First-principles data

Crystal; System; Method; Si-Si distance at the transition state (a bond that the reaction forms, shorter of two) [Å]; Si-Si distance at the transition state (a bond that the reaction forms, longer of two) [Å]; Transition-state interatomic distance of the Si–Si bond broken in the reaction [Å]; Lower bound on the magnitude of the imaginary frequency at the transition state [cm⁻¹]
otherwise H-covered Si(001) with a (2×1) reconstruction; reaction Si4H10(g) → Si2H5* + Si2H5* (dissociative adsorption) at the two atoms of one dimer (bare Si and bare Si), 2.36 nm² cell; r2SCAN+rVV10; 2.59; 2.99; 2.48; 230